Computed values

Ca3STe2 (P-3m1), (11-20) surface, 4.3 Å film by r2SCAN → specific surface energy 0.59 J/m2
rhombohedral RbNaTlBi (R3m, #160), (11-20) facet, film 10.6 angstroms in thickness by rev-vdW-DF2 (remark: doubtful: it includes the strain energy of another functional's geometry) → specific surface energy 0.31 J/m2
tetragonal Pt4PdZn5 (P4/mmm, #123), (110) facet, film 4.0 angstroms in thickness by r2SCAN → specific surface energy 1.72 J/m2
trigonal HfZrCSb (P-3m1, #164), (11-20) facet, film 5.1 angstroms in thickness by HSE06 (remark: doubtful: it includes the strain energy of another functional's geometry) → specific surface energy 1.85 J/m2
ZrTe2 (C2/m), (110) surface, 10.7 Å film by TM (remark: doubtful: it includes the strain energy of another functional's geometry) → specific surface energy 0.80 J/m2
hexagonal CrPdP (P-62m, #189), (10-10) facet, film 10.9 angstroms in thickness by PBEsol → specific surface energy 1.54 J/m2
tetragonal Au3In4Sn2 (I-4m2, #119), (100) facet, film 4.6 angstroms in thickness by HSEsol (remark: doubtful: it includes the strain energy of another functional's geometry) → specific surface energy 0.72 J/m2
tetragonal KRh2As2 (I4/mmm, #139), (101) facet, film 11.4 angstroms in thickness by PBEsol → specific surface energy 1.01 J/m2